Calculated properties

P-type transport in MgBeSe2 (No. 122) was studied in r2SCAN + SOC, where its Seebeck coefficient at 300 K (doping 1e+18 per cm³) equals 529 μV/K, its Seebeck coefficient at 300 K (doping 1e+19 per cm³) equals 337 μV/K, its Seebeck coefficient at 300 K (doping 1e+20 per cm³) equals 170 μV/K and its Seebeck coefficient at 300 K (doping 1e+21 per cm³) equals 59 μV/K.
P-type transport in LiLaO2 (No. 14) was studied in r2SCAN + SOC, where its Seebeck coefficient at 300 K (doping 1e+18 per cm³) equals 647 μV/K, its Seebeck coefficient at 300 K (doping 1e+19 per cm³) equals 449 μV/K, its Seebeck coefficient at 300 K (doping 1e+20 per cm³) equals 256 μV/K and its Seebeck coefficient at 300 K (doping 1e+21 per cm³) equals 96 μV/K.